Simulation summary

| compound | symmetry | method | refractive index n (λ → ∞) | optical permittivity ε$_{opt}$ | n(589 nm) | birefringence in the long-wavelength limit | birefringence value (Δn) at λ = 589 nm | Abbe coefficient |
|---|---|---|---|---|---|---|---|---|
| Cs$_{2}$Sr(TeO$_{3}$)$_{2}$ | R$\bar{3}$m, rhombohedral | r²SCAN shifted to the HSE06 gap | 1.79 | 3.22 | 1.83 | 0.121 | 0.136 | 30 |